Compound & Symmetry & Theory & Formation energy [eV atom⁻¹] \\
\hline
FeCo6 & R-3 & r²SCAN & 0.00 \\